According to hybrid DFT (HSE06), a defect pair of Hf-site Si and Hf-site Ti (Si(Hf)–Ti(Hf)) in ferroelectric orthorhombic HfO2 (charge -3, spin 3/2, about C1 symmetry, nucleus: O with 1 Si at 1.70 Å and 2 Hf at 2.09 to 2.23 Å, 3.18 Å from the atom with the most spin) (remark: a state with opposed spins is lower; the ground state is unsure; the electron may be partly the host's own; the sign means little, as η is near 1) has an oxygen-17 quadrupole coupling constant (QCC) of 3.63 MHz and a quadrupolar asymmetry parameter ηQ of 0.98.